DFT results

NiCoTe4(10-10) surface (No. 164), slab thickness = 13.3 Å; DFT (PBE); ⟨dNN⟩ 2.514 Å; z_max − z_min of the slab's atomic positions 12.08 Å; minimum interatomic distance 2.440 Å
HfZr2N3 (P-3m1), (10-10) surface, 11.1 Å film; DFT (PBEsol); ⟨dNN⟩ 2.164 Å; z_max − z_min of the slab's atomic positions 9.806 Å; minimum interatomic distance 2.019 Å
NbSTe (No. 160), free-standing 2D crystal, 2-layer slab; PBE+D3(BJ); ⟨dNN⟩ 2.578 Å; thickness between the outermost atoms 9.806 Å; average layer-to-layer distance 6.404 Å
ordered Sc0.5In0.5N(110) surface (No. 123), slab thickness = 9.1 Å; DFT (PBEsol); ⟨dNN⟩ 2.211 Å; z_max − z_min of the slab's atomic positions 6.929 Å; minimum interatomic distance 2.140 Å
YBiO2Te(100) surface (No. 107), slab thickness = 7.8 Å; DFT (LDA); ⟨dNN⟩ 2.331 Å; z_max − z_min of the slab's atomic positions 8.159 Å; minimum interatomic distance 2.100 Å
SrHfO3 (Pnma), (001) surface, 5.7 Å film; DFT (r2SCAN); ⟨dNN⟩ 2.073 Å; z_max − z_min of the slab's atomic positions 4.735 Å; minimum interatomic distance 1.933 Å
ilmenite-type ZnTiO3 (R-3), (0001) surface, 18.4 Å film; DFT (r2SCAN); ⟨dNN⟩ 1.894 Å; z_max − z_min of the slab's atomic positions 16.55 Å; minimum interatomic distance 1.852 Å
Au2Cs2Br3Cl3(110) surface (No. 42), slab thickness = 4.0 Å; DFT (PBE) (remark: doubtful: the k-mesh, or the interpolation on it, may be too coarse); ⟨dNN⟩ 2.623 Å; minimum interatomic distance 2.328 Å